According to r2SCAN+rVV10, ScSb3Te6 in C2/m has a cell volume per atom of 32.4 Å^3/atom. At the r2SCAN meta-GGA level, a V$_{3}$CoNi$_{2}$Si$_{3}$(111) slab in P2$_{1}$/c, #14 shows a surface energy of 2.55 J/m^2. According to HSE06+D3, MnTiTe$_{2}$ in P2$_{1}$/c, #14 has a net magnetization of 0.00 Bohr magnetons per atom. At the r2SCAN meta-GGA level, BeB2N2 in Pnnm shows a formation energy from the elements of -0.58 eV/atom. According to r2SCAN+rVV10, Ca$_{3}$RhBi$_{3}$ in Immm, #71 has a D$_{calc}$ of 7.06 g/cm3, an energy relative to the most stable decomposition products of 32 meV per atom, an atomization energy per atom of 3.68 eV/atom and a density of states at the Fermi energy of 0.14 per eV per atom. According to r2SCAN meta-GGA, the (001) surface of Cs5Ge2TeS6 in C2/m has a surface energy of 0.13 J/m^2. At the r2SCAN meta-GGA level, BaCo$_{4}$N$_{2}$ in I4$_{1}$/amd, #141 (remark: the magnetic order is undecided) shows a net magnetization of 1.06 Bohr magnetons per atom. According to r2SCAN meta-GGA, CoPd5In9 in P31m has a theoretical bandgap of 0.00 eV. According to r2SCAN meta-GGA, Co4Si3 in Im-3m has a formation energy from the elements of -0.29 eV/atom. According to DFT-LDA, NbMn3Ir5 in R3 has a GBT spin-spiral twist rate of 161 ° per nm. At the r2SCAN meta-GGA level, Cu$_{2}$RuO$_{6}$ in P-1, #2 shows a net magnetization of 0.00 Bohr magnetons per atom. At the r2SCAN+rVV10 level, LaMn$_{2}$ in P4/nmm, #129 shows a formation energy from the elements of 0.13 eV/atom. According to r2SCAN+rVV10, MoSn$_{3}$As$_{6}$ in P2$_{1}$, #4 (spin-restricted) has a D$_{calc}$ of 6.94 g/cm3, an atomization energy per atom of 3.55 eV/atom and a density of states at the Fermi energy of 0.289 per eV per atom. At the r2SCAN meta-GGA level, Ti$_{2}$MoCr in C2/m, #12 shows a largest atomic magnetic moment of 2.44 Bohr magnetons, a volume magnetization μ$_{0M}$ of 0.00 T, an absolute value of the spin polarization at E$_{F}$ of 0.00 % and a min(E$_{non}$-FM) − E$_{FM}$ of -156 meV per magnetic atom. According to r2SCAN+rVV10, CsZr$_{3}$F$_{13}$ in R-3m, #166 has a net magnetization of 0.00 Bohr magnetons per atom. According to r2SCAN meta-GGA, NdVSbO in P4/nmm, #129 has a formation energy from the elements of -1.83 eV/atom. According to r2SCAN+rVV10, a Tl$_{3}$SrBiTe$_{4}$(20-3) slab in Cm, #8 (remark: may be polar) has a surface energy of 0.34 J/m^2. At the r2SCAN meta-GGA level, Ti$_{3}$WN$_{6}$ in C2/m, #12 shows a cell volume per atom of 13.1 Å^3/atom. According to r2SCAN+U+rVV10, Fe$_{3}$S$_{2}$Cl$_{5}$ in Imm2, #44 has a shear modulus G of 10 GPa and an E of 27 GPa. According to r2SCAN meta-GGA, LiMgRhH$_{6}$ in F-43m, #216 has an average H$_{2}$ desorption energy for complete release of 0.89 eV per molecule and a theoretical gravimetric H$_{2}$ release capacity of 4.31 %. At the DFT (PBEsol) level, the (310) surface of HfOs3B in Pm-3m shows an electron work function of 4.81 eV. According to Boltzmann equation in PET-MAD, on a structure that the potential relaxed and DFT didn't, Ca4MgPdSi2 in I4/mcm (temperature: 300) (remark: without scattering by electrons; metallic, and in good metals electrons carry most of the heat; the lattice part leaves out scattering by electrons, so may be too high) has a lattice thermal conductivity along the b axis at room temperature from the Boltzmann transport equation with a machine-learning potential of 1.86 W/mK and a c-axis κ$_{lat}$ at room temperature from Boltzmann transport with a machine-learned force field of 4.22 W/mK. According to r2SCAN meta-GGA, the (211) surface of ZrTa3Mn4 in Im-3m (no spin) has a surface energy of 3.29 J/m^2. According to r2SCAN meta-GGA, Li$_{3}$Mn$_{8}$Ga$_{5}$ in Pm-3m, #221 has a cell volume per atom of 14.5 Å^3/atom.